Calculated properties

Q: What does HSE06 hybrid DFT give for α-SrCN$_2$?
A: The calculated band gap is 4.84 eV.

Q: What does r2SCAN meta-GGA give for K2NiF4-type K$_2$CoF$_4$?
A: The density is 3.30 g/cm³, the energy above competing phases is -5 meV/atom and the cohesive energy is 4.14 eV/atom.
Experiment gives K2CoF4 (I4/mmm) a density of 3.22 g/cm³.

Q: What does r2SCAN meta-GGA give for the orthorhombic Y$_2$ZnSi$_3$ (112) surface (Fddd, #70)?
A: The surface energy is 0.99 J/m2.

Task: estimate the r2SCAN meta-GGA result for orthorhombic TiWP$_2$ (Imm2, #44).
Answer: bulk modulus 197 GPa

Q: What does r2SCAN meta-GGA give for ScV2O4 (I41/amd)?
A: The volume is 11.2 Å³/atom.

Q: What does the RPA on a second structure type (on r2SCAN's orbitals) give for zinc-blende GaSb (F$\bar{4}$3m, #216)?
A: The relative energy of the rock-salt form by the RPA is 276 meV per atom.

Q: What does r2SCAN+rVV10 give for the monoclinic KHS$_3$ (100) surface (P2$_1$, #4) (remark: perhaps lowered by a distortion)?
A: The surface energy is 0.25 J/m2.

Q: What does r2SCAN meta-GGA give for orthorhombic Ti$_2$AlSi$_3$ (Amm2, #38)?
A: The net magnetic moment is 0.00 μB/atom.

Task: estimate the HSE06 hybrid DFT result for monoclinic BaSr$_3$Si$_4$O$_{12}$ (C2, #5).
Answer: calculated band gap 6.32 eV

Task: estimate the r2SCAN+rVV10 result for cubic Ag$_3$TaSe$_4$ (P$\bar{4}$3m, #215).
Answer: density 5.85 g/cm³, energy above competing phases 11 meV/atom and cohesive energy 4.01 eV/atom

Q: What does PBEsol+DMFT at 600 K with a fixed double counting, paramagnetic give for tetragonal Mn$_4$Co$_3$ (I4/mmm, #139) (double counting: fixed, bands: pbesol, kelvin: 600)?
A: The paramagnet's gap by DMFT is 0.0 eV, the paramagnet's largest lasting local moment along one axis by DMFT is 3.30 μB and the largest instantaneous local moment along one axis by DMFT is 3.51 μB.

Q: What does r2SCAN meta-GGA give for cubic Ti$_6$PtAu (Pm$\bar{3}$, #200)?
A: The bulk modulus is 153 GPa.

Q: What does r2SCAN meta-GGA give for distorted perovskite CaHfS$_3$?
A: The density is 4.78 g/cm³, the energy above competing phases is 30 meV/atom and the cohesive energy is 5.50 eV/atom.

Q: What does r2SCAN+U+rVV10 give for monoclinic Cu(IO$_3$)$_2$ (P2$_1$/m, #11) (remark: the magnetic order is undecided)?
A: The net magnetic moment is 0.11 μB/atom.

Task: estimate the r2SCAN meta-GGA result for Tc2Fe4Ga2C (P4/mmm).
Answer: shear modulus 72 GPa and Young's modulus 192 GPa

Q: What does r2SCAN meta-GGA give for Na3BeAlSi2O8 (P21212)?
A: The formation energy is -2.83 eV/atom.

Task: estimate the r2SCAN+rVV10 result for tetragonal TlInSe2 (I4/mcm).
Answer: bulk modulus 32 GPa

Q: What does r2SCAN meta-GGA give for tetragonal Li$_2$SrSnSe$_4$ (I$\bar{4}$2m, #121)?
A: The density is 4.33 g/cm³, the energy above competing phases is -9 meV/atom and the cohesive energy is 3.61 eV/atom.

Q: What does the RPA on formation and cohesion (on r2SCAN's orbitals) give for monoclinic InSnF$_3$ (Cm, #8)?
A: The cohesive energy by the RPA is 3.64 eV per atom.

Q: What does r2SCAN meta-GGA give for tetragonal HfFeAl$_5$ (P4/mmm, #123)?
A: The volume is 16.0 Å³/atom.

Q: What does r2SCAN meta-GGA give for D019 Ti$_3$In (P6$_3$/mmc, #194)?
A: The volume is 18.0 Å³/atom.

Task: estimate the r2SCAN meta-GGA result for orthorhombic Gd$_2$Ni$_8$P (Amm2, #38) (remark: the magnetic order is undecided).
Answer: largest atomic moment 7.05 μB, magnetisation 0.99 T and size of the spin polarisation at Fermi level 26 %

Q: What does r2SCAN meta-GGA give for La2IrGe3 (P6/mmm)?
A: The density is 8.29 g/cm³, the energy above competing phases is -25 meV/atom, the cohesive energy is 5.37 eV/atom and the states at Fermi level is 0.45 per eV per atom.

Task: estimate the r2SCAN+U result for monoclinic Ca$_4$MgGa$_8$O$_{17}$ (C2, #5) (no spin).
Answer: calculated band gap 3.12 eV

Q: What does the relaxation of a second structure type (r2SCAN+rVV10) give for NaMgAs (P4/nmm)?
A: The calculated functional's gap in the half-Heusler form is 1.57 eV.

Task: estimate the r2SCAN meta-GGA result for the cubic La$_3$YO$_6$ (111) surface (Ia$\bar{3}$, #206).
Answer: surface energy 0.78 J/m2

Q: What does r2SCAN meta-GGA give for the A15 Ti$_3$Ir (210) surface (Pm$\bar{3}$n, #223)?
A: The work function is 4.01 eV.

Q: What does HSE06 hybrid DFT give for orthorhombic GaPSe$_2$S$_2$ (P222, #16)?
A: The calculated band gap is 2.79 eV.

Task: estimate the r2SCAN meta-GGA result for rhombohedral HgAl$_2$Sb$_2$O$_7$ (R32, #155).
Answer: volume 15.1 Å³/atom

Q: What does TASK give for tetragonal LiAu$_7$Al$_2$ (I4/mmm, #139)?
A: The calculated band gap is 0.00 eV.

Q: What does r2SCAN meta-GGA give for monoclinic Sc$_2$Mn$_3$Al (C2, #5)?
A: The largest atomic moment is 3.62 μB, the magnetisation is 0.00 T, the size of the spin polarisation at Fermi level is 0.00 % and the lead of parallel spins over the best other order is -103 meV per magnetic atom.

Task: estimate the r2SCAN meta-GGA result for rhombohedral YTcI (R$\bar{3}$m, #166).
Answer: volume 29.9 Å³/atom